Computed values

r2SCAN meta-GGA run on La2Cl5At in No. 6, neutral Cl vacancy (VCl) (site 5 of 5), 32-atom simulation cell finished: net spin magnetization integrated over the cell = 1 μ_B, max. atomic spin moment ms = 0.167 μ_B
HSE06 hybrid DFT run on TaSn2 in No. 153, Ge on the Sn site (GeSn), on 1 of 18 sublattice sites finished: density of states N(E) averaged over approximately EF ± 0.4 eV = 0.337 states/eV per atom
r2SCAN meta-GGA run on RhNi2Te6 in No. 162 finished: lattice constant a = 6.773 Å, cell parameter along the c axis = 5.477 Å, theoretical density = 7.524 g/cm^3, ⟨dNN⟩ = 2.588 Å, shortest interatomic distance d_min = 2.580 Å
PBEsol+DMFT run on Mg5CrSi6O18 in No. 46, widely separated impurity pair finished: max. long-lived d moment (PM state) = 3.880 μ_B, largest instantaneous d-shell moment m_inst = 3.924 μ_B
HSE06 hybrid DFT run on CsZnAs in No. 187 finished: lattice constant a = 4.279 Å, cell parameter along the c axis = 5.900 Å, theoretical density = 4.850 g/cm^3, ⟨dNN⟩ = 2.929 Å, shortest interatomic distance d_min = 2.470 Å
v2-sregTM run on WAg(100) slab in No. 67, 4.7 Å thin film finished: density of states N(E) averaged over approximately EF ± 0.2 eV = 0.673 states/eV per atom
r²SCAN+rVV10 run on CuIn4AlSe8 in P-42m (remark: doubtful: it includes the strain energy of another functional's geometry) finished: E_form = -0.7 eV per atom
GGA-PBEsol run on Li2MgZrS4 in No. 10 finished: vt (polycrystal) = 3.466 km/s, Debye temperature (elastic) = 441.6 K
HISS run on La2Zn4SnGe3 in No. 115 finished: density of states N(E) averaged over approximately EF ± 0.4 eV = 0.295 states/eV per atom
r2SCAN meta-GGA run on Sc2In3GaN6 in No. 6, neutral Sc vacancy (VSc) (site 1 of 2), 24-atom simulation cell finished: average outward movement of the atoms coordinating the defect site = 0.120 Å, maximum host-atom displacement Δr_max = 0.182 Å
revTPSS run on CrAl7 in No. 225, neutral antisite Al on the Cr sublattice (AlCr), 32-atom simulation cell finished: density of states N(E) averaged over approximately EF ± 0.4 eV = 0.444 states/eV per atom, spin polarization near the Fermi level = -3.06 %, net spin magnetization integrated over the cell = 9.681 μ_B, max. atomic spin moment ms = 2.907 μ_B
HSE06+D3(BJ) run on Zr2TaSnSe8 in No. 6 finished: calculated energy band gap = 0.0 eV
optB88-vdW run on tetragonal indium monotelluride, Pd on the In site (PdIn) (4-fold site), on 1 of 16 sublattice sites finished: calculated energy gap between occupied and unoccupied states = 0.000 eV
r2SCAN meta-GGA run on CoNiCu4(11-20) slab in No. 156, 6.2 Å thin film finished: electron work function = 4.4 eV
HSE12s run on dichromium carbide in No. 166, P on the C site (PC), 8.33% P substitution (remark: doubtful: the cell isn't fully relaxed) finished: density of states N(E) averaged over approximately EF ± 0.4 eV = 0.436 states/eV per atom
DFT-LDA run on AlTaSe4 in No. 10 finished: density of states N(E) averaged over approximately EF ± 0.4 eV = 0.247 states/eV per atom